DFT results

1. RuO2 in P42/mnm, (100) surface, 8.9 Å film: PBEsol average nearest-neighbour interatomic distance 1.911 Å, film thickness t from the outermost nuclear positions 8.636 Å, minimum interatomic distance 1.890 Å
2. Si2CGe (100) surface in P-4m2, 8.7 Å thick film: PBEsol average nearest-neighbour interatomic distance 2.046 Å, film thickness t from the outermost nuclear positions 8.448 Å, minimum interatomic distance 1.831 Å
3. FeAsS in P21/c, (100) surface, 5.2 Å film: LDA (remark: doubtful) average nearest-neighbour interatomic distance 2.174 Å, film thickness t from the outermost nuclear positions 3.390 Å, minimum interatomic distance 2.146 Å
4. C54-titanium disilicide (010) surface, 10.2 Å thick film: PBEsol average nearest-neighbour interatomic distance 2.502 Å, film thickness t from the outermost nuclear positions 9.234 Å, minimum interatomic distance 2.478 Å
5. Hf2SSe2Te in Pm, free-standing 2D crystal, thickness of 2 layers: r2SCAN+D3(BJ) average nearest-neighbour interatomic distance 2.632 Å, thickness between the outermost atoms 9.773 Å, mean interlayer distance 6.413 Å
6. Al2B3As5 (11-20) surface in R3m, 7.2 Å thick film: PBEsol average nearest-neighbour interatomic distance 2.121 Å, film thickness t from the outermost nuclear positions 6.600 Å, minimum interatomic distance 2.008 Å
7. D019 MgCd3 (0001) surface in P63/mmc, 7.6 Å thick film: PBE average nearest-neighbour interatomic distance 3.146 Å, film thickness t from the outermost nuclear positions 5.318 Å, minimum interatomic distance 3.142 Å
8. FeCo5 (001) surface in P2/m, 18.1 Å thick film: PBEsol average nearest-neighbour interatomic distance 2.432 Å, film thickness t from the outermost nuclear positions 16.06 Å, minimum interatomic distance 2.408 Å
9. In3Te4 in R-3m, free-standing 2D crystal, 1-layer-thick film: PBE+D3(BJ) average nearest-neighbour interatomic distance 2.935 Å, thickness between the outermost atoms 10.62 Å, lattice parameter a 4.253 Å
10. VPtNi (110) surface in Imm2, 8.7 Å thick film: PBE average nearest-neighbour interatomic distance 2.505 Å, film thickness t from the outermost nuclear positions 6.472 Å, minimum interatomic distance 2.462 Å
11. Ti, (0001) film, about 12 Å thick, with Nb for the outermost Ti: PBEsol average nearest-neighbour interatomic distance 2.866 Å, thickness between the outermost atoms 9.313 Å, nearest-neighbour distance from a substitution site to the rest of the slab 2.876 Å
12. Pt2GeSi (010) surface in P21/m, 5.5 Å thick film: PBE average nearest-neighbour interatomic distance 2.423 Å, film thickness t from the outermost nuclear positions 3.869 Å, minimum interatomic distance 2.376 Å
13. orthorhombic chromium arsenide (010) surface, 3.6 Å thick film: PBE average nearest-neighbour interatomic distance 2.449 Å, film thickness t from the outermost nuclear positions 2.473 Å, minimum interatomic distance 2.449 Å
14. Ga2SeS in P-3m1, free-standing 2D crystal, thickness of 2 layers: PBE+D3(BJ) average nearest-neighbour interatomic distance 2.419 Å, thickness between the outermost atoms 12.56 Å, mean interlayer distance 7.729 Å
15. Pd in Fd-3m, (001) surface, 8.4 Å film: r²SCAN average nearest-neighbour interatomic distance 2.629 Å, film thickness t from the outermost nuclear positions 7.264 Å, minimum interatomic distance 2.468 Å
16. Ga4AlP2As3 in R3m, (11-20) surface, 3.9 Å film: LDA average nearest-neighbour interatomic distance 2.327 Å, film thickness t from the outermost nuclear positions 2.549 Å, minimum interatomic distance 2.264 Å